Simulation summary

At the GGA-PBEsol level, InF3 in Pm-3m (-1.2% biaxial strain in the (001) plane) shows a strain-induced change in total energy of 4.866 meV per atom and an average in-plane stress (σ$_{xx}$ + σ$_{yy}$)/2 (tensile > 0) of -3.264 GPa.
At the PBEsol+D3(BJ) level, anti-CdCl2-type caesium oxide in R$\bar{3}$m (under biaxial strain of +2.4% in the (0001) plane, other dimensions fixed) shows a strain-induced change in total energy of 3.762 meV per atom and an average in-plane stress (σ$_{xx}$ + σ$_{yy}$)/2 (tensile > 0) of 0.891 GPa.
According to GGA-PBEsol, SnSi3C2Ge2 in Pm (+1.2% shear strain between [001] and [010]) has a strain-induced change in total energy of 0.369 meV per atom and a shear stress component of 0.643 GPa.
According to PBE+D3(BJ), tetragonal Cs$_{2}$NaAuCl$_{6}$ in I4/mmm ((110)-plane biaxial strain: -1.2%) has a strain-induced change in total energy of 1.083 meV per atom and an average in-plane stress (σ$_{xx}$ + σ$_{yy}$)/2 (tensile > 0) of -0.484 GPa.
According to GGA-PBE, rhombohedral ordered CoGe$_{0.25}$Si$_{0.75}$ in R3 ((0001)-plane biaxial strain: -1%) has a strain-induced change in total energy of 2.841 meV per atom and an average in-plane stress (σ$_{xx}$ + σ$_{yy}$)/2 (tensile > 0) of -3.869 GPa.
According to r2SCAN meta-GGA, Au2InGaO4 in C2/m (-3% uniaxial strain along [001], other dimensions held) has a strain-induced change in total energy of 8.817 meV per atom and a uniaxial stress σ (positive in tension) of -7.248 GPa.
At the Tersoff (force field) level, zinc-blende GaN in F-43m (+2.25% uniaxial strain along [001]) shows a strain-induced change in total energy of 2.919 meV per atom and a uniaxial stress σ (positive in tension) of 3.718 GPa.
According to optB88-vdW, half-Heusler yttrium platinum bismuthide (+2% [111] uniaxial strain) has a strain-induced change in total energy of 3.336 meV per atom and a uniaxial stress σ (positive in tension) of 2.091 GPa.
According to PET-MAD-S 1.6+D3(BJ) (machine-learned potential), zincblende cadmium sulphide in F$\bar{4}$3m ((111)-plane biaxial strain: +1.5%) has a strain-induced change in total energy of 3.362 meV per atom and an average in-plane stress (σ$_{xx}$ + σ$_{yy}$)/2 (tensile > 0) of 1.389 GPa.
According to r2SCAN meta-GGA, w-boron nitride in P6$_{3}$mc (+1% [0001] uniaxial strain) has a strain-induced change in total energy of 1.784 meV per atom and a uniaxial stress σ (positive in tension) of 10.17 GPa.
At the GGA-PBEsol level, cubic LAO (-3% [001] uniaxial strain) shows a strain-induced change in total energy of 9.808 meV per atom and a uniaxial stress σ (positive in tension) of -9.975 GPa.
At the MEAM (force field) level, rhombohedral Y$_{3}$Pd$_{4}$ in R$\bar{3}$ (+4.5% [0001] uniaxial strain) shows a strain-induced change in total energy of 19.08 meV per atom and a uniaxial stress σ (positive in tension) of 6.394 GPa.
According to non-SCC DFTB (tight binding), SiO2 in P1 (+1% biaxial strain in the (001) plane, other dimensions held) has a strain-induced change in total energy of 1.462 meV per atom and an average in-plane stress (σ$_{xx}$ + σ$_{yy}$)/2 (tensile > 0) of 1.447 GPa.
At the DFT-LDA level, an atomically thin sheet of HfSn$_{3}$S$_{8}$ (biaxial strain ε$_{∥}$ = -1%) shows a strain-induced change in total energy of 2.266 meV per atom and an average in-plane stress σ$_{2D}$ (+ tensile, − compressive) of -0.981 N/m.
At the GGA-PBE level, an atomically thin sheet of ordered In$_{0.5}$Ga$_{0.5}$S$_{0.25}$Se$_{0.75}$ (biaxial strain ε$_{∥}$ = +1.2%) shows a strain-induced change in total energy of 1.844 meV per atom and an average in-plane stress σ$_{2D}$ (+ tensile, − compressive) of 0.865 N/m.
According to PET-OMat-S (machine-learned potential), MoGeSi in P21/m (+1% uniaxial strain along [100]) has a strain-induced change in total energy of 0.979 meV per atom and a uniaxial stress σ (positive in tension) of 2.053 GPa.
At the MEAM (force field) level, monoclinic Ni$_{3}$Cu$_{4}$ in C2/m (+1% [010] uniaxial strain) shows a strain-induced change in total energy of 0.633 meV per atom and a uniaxial stress σ (positive in tension) of 1.738 GPa.
At the r2SCAN meta-GGA level, Cd4SSe2Te in P3m1 (+1% biaxial strain in the (0001) plane, other dimensions held) shows a strain-induced change in total energy of 1.554 meV per atom and an average in-plane stress (σ$_{xx}$ + σ$_{yy}$)/2 (tensile > 0) of 1.079 GPa.
At the GFN1-xTB (tight binding) level, hexagonal ordered W$_{0.5}$Mo$_{0.5}$SSe in P$\bar{6}$m2 ((0001)-plane biaxial strain: +0.5%) (remark: doubtful: it relaxed to a cell whose proportions differ from the given one's by over 8%) shows a strain-induced change in total energy of 0.540 meV per atom and an average in-plane stress (σ$_{xx}$ + σ$_{yy}$)/2 (tensile > 0) of 0.941 GPa.
At the MACE-MPA-0 (machine-learned potential) level, rhombohedral LiInHf$_{2}$O$_{6}$ in R3 (uniaxially strained by +2% along [0001], zero transverse strain) shows a strain-induced change in total energy of 2.535 meV per atom and a uniaxial stress σ (positive in tension) of 3.175 GPa.
At the Stillinger-Weber (force field) level, Cd5S4Te in R3m (-0.75% uniaxial strain along [0001]) shows a strain-induced change in total energy of 0.453 meV per atom and a uniaxial stress σ (positive in tension) of -0.728 GPa.
According to GFN1-xTB (tight binding), B2NP in R3m (-0.75% biaxial strain in the (0001) plane) has a strain-induced change in total energy of 1.512 meV per atom and an average in-plane stress (σ$_{xx}$ + σ$_{yy}$)/2 (tensile > 0) of -3.651 GPa.
According to SevenNet-l3i5 (machine-learned potential), KNaBi2Hf4O12 in Pmm2 (+0.5% biaxial strain in the (100) plane) has a strain-induced change in total energy of 0.531 meV per atom and an average in-plane stress (σ$_{xx}$ + σ$_{yy}$)/2 (tensile > 0) of 1.181 GPa.
According to MACE-MPA-0 (machine-learned potential), GeSi2O6 in C222 (+1.2% biaxial strain in the (100) plane) has a strain-induced change in total energy of 2.358 meV per atom and an average in-plane stress (σ$_{xx}$ + σ$_{yy}$)/2 (tensile > 0) of 2.118 GPa.